formula  system  method  remark  core-level Co 2p3/2 binding energy (from the Fermi level, calibrated to one measured line) [eV]
pristine cobalt (0001) substrate  surface Co atom (bonded to 9 Co, and to Ge of the adsorbate; level with the adsorbate-free surface's top heavy atom; one of 2 alike) beside reacted GeCl4 (split into Ge (on Co) and 4 × Cl (on Co)), surface coverage 1.19 nm⁻²  r2SCAN ΔSCF on r2SCAN+rVV10 geometries  its lab check passed, but had no case like this; its calibration, in a metal, may not carry over; other products may be lower; about the mean of a spin-split line  778.36